| compound | symmetry | case | method | remark | result |
|---|---|---|---|---|---|
| cubic SrTiO3 | Pm-3m | interstitial Zn | DD-RSH-CAM + a hydrogenic model with r²SCAN's band mass | a lower state may be missing; this method missed its lab check | transition level above valence band (+2/+1) 4.27 eV; transition level below conduction band (+2/+1) 0.00 eV; transition level above valence band (+1/0) 4.27 eV; transition level below conduction band (+1/0) 0.00 eV |
| monoclinic HfO2 | P21/c | P on O's site, on the O site with 3 Hf neighbours at a mean 2.08 Å, net spin 0 μB at charge +3 and 1 μB at charge +2, in a metastable form at charge +3 | DD-r²SCAN | it has rearranged away from the named sites; one charge is never the lowest (negative U) | transition level above valence band (+3/+2) 3.47 eV; transition level below conduction band (+3/+2) 3.11 eV |